Simulation summary

Calculations on the (001) facet of scheelite-type potassium tetraoxotechnetate(VII) (6.3 Å thick film) with LDA yield an ionization potential of 7.63 eV. With r2SCAN+SOC, we obtain for hafnium substituting for tantalum (next to 7 Mo, 4 Ta and 3 W) in Ta4W2Mo3 intermetallic [P-3m1] (25% Hf doping) a density of states within about 0.4 eV of the Fermi level of 0.766 states/eV per atom. With optPBE-vdW, we obtain for the (010) facet of Sr4O3F2 [C2/m] (7.2 Å thick film) (remark: doubtful: it includes the strain energy of another functional's geometry) a surface energy of 1.06 J/m². With r²SCAN, we obtain for CdNa2SiSe3S [Cm] a mean electron effective mass of 0.25 electron masses.